compound, theory, shortest Ba-N distance (centre to ligand) [Å], longest Ba-N distance (centre to ligand) [Å], intrinsic atomic orbital charge on the central Ba [e], Bader charge on the central Ba [e], distance between the two central atoms [Å]
gaseous [Ba(NEtMe)2]2, PBE0-D3(BJ), 2.453, 3.014, 1.84, 1.50, 3.625